{"compound": "amorphous In-Ga-Zn-O (In:Ga:Zn = 4:1:1)", "system": "Ga atom (bonded to 4 O at 1.80 to 1.89 Å), quenched sample no. 6, free of defects", "method": "r2SCAN", "remark": "such values missed their lab check; a learned potential made the glass", "quadrupole coupling C_Q of ⁷¹Ga [MHz]": 21.9, "field-gradient asymmetry η": 0.67}